{"formula": "RhAl", "sg": "Pm-3m", "case": "K in solid solution, Δμ_i ≤ 0 and vacancy E_f ≥ 0 as the only bounds on the rich limits, no limits from other compounds", "xc": "PBEsol on r²SCAN geometries", "remark": "the same calculation in r2SCAN missed its lab check; may not be converged with the cell's size; this route is in doubt", "equilibrium activation energy Q for diffusion via Rh vacancies in the Rh-rich limit, measured from its lowest-energy site [eV]": 8.58, "equilibrium activation energy Q for diffusion via Rh vacancies in the Al-rich limit, measured from its lowest-energy site [eV]": 3.09}